We ran HISS on PdAgSn4 (101) (space group P4/mmm) (11.4 Å thin film) and found that its electron work function is 4.33 eV. We ran DFT (r2SCAN) on the (100) surface of Cs2TiClBr5 (space group I4mm) (14.9 Å film) and found that its electron affinity (EA) is 4.87 eV. When a (101) film of RhSn2 (about 11 Å thick, with Pb for the outermost Sn) is calculated with DFT (PBEsol), the electronic DOS in a window of about ±0.2 eV centered on the Fermi energy is 0.579 states/eV per atom. We ran DFT (r2SCAN) on Al_Hg in ordered Hg0.25Zn0.75O (space group Pmn2_1) (substituted fraction x = 1/4) and found that its a is 6.600 Å, its unit cell dimension b is 5.719 Å, its c lattice constant is 5.369 Å, its ⟨d_NN⟩ (dopant site, 4-fold coordination) is 1.809 Å and its ΔV/V (per-atom volumes) is -2.921 %. We ran DFT (PBEsol) on Hf2Zr2CN (100) (space group Cmmm) (15.1 Å thin film) and found that its electronic DOS in a window of about ±0.2 eV centered on the Fermi energy is 0.637 states/eV per atom. We ran DFT (r2SCAN) on Sb_Al (next to 7 Al and 5 Mn) in gamma2-Mn5Al8 (substituted fraction x = 1/16) and found that its energy of substitution is 0.99 eV. We ran HISS on ordered In0.5Al0.5Sb0.5As0.5 (11-20) (space group P3m1) (13.0 Å thin film) and found that its ionization energy is 5.52 eV. When the (101) surface of V5Si3 (space group I4/mcm) (6.3 Å film) is calculated with DFT (r2SCAN), the electron work function is 4.16 eV. When NbV4Pt5 (space group P4/mmm) is calculated with DFT (PBEsol), the lowest zone-centre optic mode frequency (negative when imaginary) is 53.14 1/cm. When ScNbSi (space group P4/nmm) is calculated with PET-OMAD-S (machine-learned potential), the lowest zone-centre optic mode frequency (negative when imaginary) is 162.3 1/cm. We ran DFT (r2SCAN) on As_P in RbPS3 (space group Immm) (substituted fraction x = 1/8) and found that its energy of substitution is 1.15 eV. When CaBiO2Cl (110) (space group P2_1/m) (10.2 Å thin film) is calculated with DFT (r2SCAN), the surface formation energy is 0.51 J/m2. We ran r2SCAN+D3(BJ) on a freestanding sheet of ordered Hf0.6Zr0.4Se2 (space group C2/m) (1-layer-thick film) and found that its electron affinity (EA) is 5.05 eV. We ran DFT (r2SCAN) on Pt4Ni3 (space group R3) and found that its a is 7.075 Å and its c lattice constant is 6.580 Å. When Mg2Sn2GeO8 (100) (space group C2/m) (15.0 Å thin film) is calculated with hybrid DFT (HSE06), the avg. NN distance r_NN is 1.924 Å, the separation of the film's two opposite outermost atomic planes is 13.56 Å and the shortest interatomic distance is 1.815 Å. When the (010) surface of Bi2O3 (space group Pbcn) (5.2 Å film) is calculated with r2SCAN+D4, the calculated minimum direct band gap is 3.453 eV. Experiment gives bulk Bi2O3 (β, tetragonal, P-421c) a band gap of 2.58 eV. We ran HISS+SOC on Ru2PtCuAl2 (100) (space group Cmmm) (8.3 Å thin film) and found that its electron work function is 4.78 eV. We ran DFT (LDA) on Zr2PdNi3Al2 (space group P3m1) and found that its electronic DOS in a window of about ±0.4 eV centered on the Fermi energy is 0.629 states/eV per atom. We ran rVV10 on Ta3CSe3 (space group R-3) and found that its lowest zone-centre optic mode frequency (negative when imaginary) is 37.79 1/cm. When Cd substituting for Sb in Ag5SbS4 (space group Cmc21) (1 in 4) is calculated with PET-OMAD-S (machine-learned potential), the energy of substitution is 0.40 eV. We ran r2SCAN+rVV10 on Hf2Sn2S7Se (space group Pm) and found that its calculated width of the largest electronic gap close to E_F is 0.351 eV and its calculated electronic gap between occupied and empty levels is 0.351 eV. We ran DFT (r2SCAN) on Bi_Ge (next to 8 Pd and 1 Zr) in ZrPd3Ge2 (space group Pmc2_1) (substituted fraction x = 1/8) and found that its electronic DOS in a window of about ±0.4 eV centered on the Fermi energy is 0.529 states/eV per atom. When MgPb7S8 (space group C2/m) is calculated with DFT (r2SCAN), the orientationally averaged effective hole mass (harmonic average) is 0.290 m0. We ran DFT (r2SCAN) on Nb2CoRh (space group C2/m) and found that its electronic DOS in a window of about ±0.4 eV centered on the Fermi energy is 0.975 states/eV per atom. When BaLaSiGe (space group Cmc2_1) is calculated with MACE-MPA-0 (machine-learned potential), the polycrystalline shear modulus in the Voigt-Reuss-Hill approximation is 23.98 GPa, the Young's modulus (Voigt–Reuss–Hill average) is 59.26 GPa, the maximum zone-centre phonon frequency ω_max of the modelled cell is 222.9 1/cm, the energy of mixing ΔE_mix (reference states: BaLaSi2 and BaLaGe2, both in space group Cmcm) is 14.82 meV atom⁻¹, the Poisson's ratio from the Hill-averaged bulk and shear moduli is 0.236 and the longitudinal sound velocity v_l (polycrystalline) is 3.613 km/s. When the (100) surface of Ca2RhF8 (space group C2/m) (9.0 Å film) is calculated with DFT (r2SCAN), the maximum atom-resolved spin moment is 0.595 Bohr magnetons. We ran hybrid DFT (HSE06) on Fe5Al2 (space group R-3m) and found that its electronic DOS in a window of about ±0.4 eV centered on the Fermi energy is 0.311 states/eV per atom, its spin polarisation of the electronic states near the Fermi level is -34.56 % and its maximum atom-resolved spin moment is 3.006 Bohr magnetons. We ran DFT (PBEsol) on BaIrAl2In2 (space group Pmc2_1) and found that its electronic DOS in a window of about ±0.4 eV centered on the Fermi energy is 0.310 states/eV per atom, its polycrystalline shear modulus in the Voigt-Reuss-Hill approximation is 36.90 GPa, its Young's modulus (Voigt–Reuss–Hill average) is 92.30 GPa, its maximum zone-centre phonon frequency ω_max of the modelled cell is 295.6 1/cm, its energy of mixing ΔE_mix (reference states: BaIrIn4 and BaIrAl4, both in space group Pmma) is 62.78 meV atom⁻¹ and its Poisson's ratio from the Hill-averaged bulk and shear moduli is 0.251. When IrNiSi (001) (space group P4/nmm) (11.9 Å thin film) is calculated with PET-OMat-S (machine-learned potential), the surface formation energy is 2.18 J/m2. When H_i^× in Ag8Ga (space group I4/mmm) (27-atom supercell, Ga-rich conditions) is calculated with hybrid DFT (HSE06) (remark: doubtful: it includes the strain energy of another functional's geometry), the defect formation enthalpy ΔH_f is 0.77 eV. We ran HISS on the (100) surface of NaAuO2 (space group Cmcm) (7.2 Å film) and found that its calculated minimum direct band gap is 4.172 eV. We ran DFT (PBEsol) on ZrPtGe (001) (space group Pnma) (3.8 Å thin film) and found that its surface formation energy is 2.07 J/m2.